{"compound": "tetragonal FeIr4In3", "space_group": "P4/mmm", "system": "(001) biaxial strain, ε_∥ = +2.4%, ε_⊥ = 0", "method": "r2SCAN", "density of states within about 0.2 eV of the Fermi level [states/eV per atom]": 0.370, "spin polarisation near the Fermi level [%]": -30.29, "largest spin moment on one atom [μB]": 3.563, "orbital moment of the most magnetic element [μB]": 0.103, "energy relative to the unstrained cell [meV/atom]": 23.30, "mean in-plane stress, positive in tension [GPa]": 9.029}
{"compound": "hexagonal MoTaS4", "space_group": "P-6m2", "system": "-1% uniaxial deformation along [0001]", "method": "LDA", "density of states within about 0.2 eV of the Fermi level [states/eV per atom]": 0.410, "energy relative to the unstrained cell [meV/atom]": 0.469, "uniaxial stress, positive in tension [GPa]": -0.894}
{"compound": "rhombohedral MoCu", "space_group": "R-3m", "method": "SCAN", "density of states within about 0.2 eV of the Fermi level [states/eV per atom]": 0.680, "mean Fermi velocity [10⁵ m/s]": 6.120}
{"compound": "monoclinic Zr2Ti2C3", "space_group": "C2/m", "system": "under +4.5% shear between [001] and [010]", "method": "SCAN+rVV10", "density of states within about 0.2 eV of the Fermi level [states/eV per atom]": 0.391}
{"compound": "V5Fe", "space_group": "Cmmm", "method": "PBEsol", "density of states within about 0.2 eV of the Fermi level [states/eV per atom]": 0.997, "shear modulus (Hill average) [GPa]": 54.51, "Young's modulus (Hill average) [GPa]": 151.0, "Poisson's ratio (Hill average)": 0.385, "longitudinal speed of sound in a polycrystal [km/s]": 6.450, "transverse speed of sound in a polycrystal [km/s]": 2.790}
{"compound": "V4CoNi4", "space_group": "I4/mmm", "method": "vdW-DF-cx", "density of states within about 0.2 eV of the Fermi level [states/eV per atom]": 1.377}
{"compound": "cubic SrMgAl4", "space_group": "F-43m", "method": "PBEsol", "density of states within about 0.2 eV of the Fermi level [states/eV per atom]": 0.478}
{"compound": "monoclinic CrWP8", "space_group": "C2", "method": "r2SCAN", "density of states within about 0.2 eV of the Fermi level [states/eV per atom]": 0.116}
{"compound": "MoCr3Al2C2", "space_group": "P3m1", "method": "TM", "density of states within about 0.2 eV of the Fermi level [states/eV per atom]": 0.720}
{"compound": "tetragonal Pd8SeS", "space_group": "P-4", "system": "-1.6% uniaxial deformation along [100]", "method": "r2SCAN", "density of states within about 0.2 eV of the Fermi level [states/eV per atom]": 0.477, "energy relative to the unstrained cell [meV/atom]": 1.552, "uniaxial stress, positive in tension [GPa]": -2.022}
{"compound": "LaPd6Pb", "space_group": "P4/mmm", "method": "OFR2", "density of states within about 0.2 eV of the Fermi level [states/eV per atom]": 0.256}
{"compound": "tetragonal Fe2Co5Ni", "space_group": "I4/mmm", "system": "-3% uniaxial deformation along [001]", "method": "HSE06", "remark": "doubtful: the cells may be in different spin or electronic states, so their differences needn't come from the stated change", "density of states within about 0.2 eV of the Fermi level [states/eV per atom]": 0.436, "spin polarisation near the Fermi level [%]": -50.18, "largest spin moment on one atom [μB]": 3.178}
{"compound": "alpha-Fe2O3", "space_group": "R-3c", "system": "+2.25% shear strain between [11-20] and [0001]", "experiment": "unstrained Fe2O3 (hematite, R-3c): ordered moment = 4.9 μB (for Fe, bulk)", "method": "MS-B86bl", "density of states within about 0.2 eV of the Fermi level [states/eV per atom]": 0.274, "spin polarisation near the Fermi level [%]": -30.80, "largest spin moment on one atom [μB]": 4.168}
{"compound": "orthorhombic Cu5Fe", "space_group": "Cmmm", "method": "WC", "density of states within about 0.2 eV of the Fermi level [states/eV per atom]": 0.776, "spin polarisation near the Fermi level [%]": -63.84, "largest spin moment on one atom [μB]": 2.669}
{"compound": "orthorhombic TaNbNi", "space_group": "Fmmm", "method": "rev-vdW-DF2", "density of states within about 0.2 eV of the Fermi level [states/eV per atom]": 1.117}
{"compound": "tetragonal CaFeNiSi2", "space_group": "I-4m2", "system": "-3% (001) biaxial strain", "method": "HSE06", "density of states within about 0.2 eV of the Fermi level [states/eV per atom]": 0.241, "energy relative to the unstrained cell [meV/atom]": 24.17, "mean in-plane stress, positive in tension [GPa]": -8.851}